Calculated properties

wurtzite ZnO (space group P63mc), Cu on Zn's site next to F on O's site, charge +1, spin 1/2, about Cs symmetry, nucleus: Zn with 4 O at 1.96 to 2.01 Å, 3.15 Å from the atom with the most spin, mean of 2 alike | HSE06 hybrid DFT (remark: the isotropic part lacks core polarization) | smallest-magnitude principal value of the ⁶⁷Zn hyperfine tensor: -0.04 MHz | intermediate-magnitude principal value of the ⁶⁷Zn hyperfine tensor: 0.27 MHz | ⁶⁷Zn A-tensor principal value (largest by magnitude): 1.95 MHz
InGaZnO4 (space group P2/m), Li on Zn's site next to a vacancy of O, Ga and Zn ordered in rows, charge 0, spin 1/2, on the O site with 3 In and 1 Zn at a mean 2.12 Å, about Cs symmetry, nucleus: Zn with 4 O at 1.97 to 2.03 Å, 4.85 Å from the atom with the most spin | HSE06 hybrid DFT (remark: this charge is never the stable one; the isotropic part lacks core polarization) | smallest-magnitude principal value of the ⁶⁷Zn hyperfine tensor: 9.20 MHz | intermediate-magnitude principal value of the ⁶⁷Zn hyperfine tensor: 9.54 MHz | ⁶⁷Zn A-tensor principal value (largest by magnitude): 10.5 MHz